Calculated properties

Calculations on AlCl3 adsorbed on a full inhibitor layer of (dimethylamino)trimethylsilane (bound by SiMe3(NMe2) + H* → SiC3H9* + C2H7N; 2.8 per nm²) on a-SiO₂ slab with 4.1 surface OH per nm² (cell footprint 1.45 nm², gas pressure set to 10 Pa) with transition-state theory on optB88-vdW//r²SCAN+rVV10 (remark: not checked against measurements; one patch of a glass that a learned potential made; the slab has a lower form; with estimated vibrations) yield a log10(equilibrium coverage) of the molecularly adsorbed species at 250 °C, as a fraction of sites and with reactions neglected of -5.0.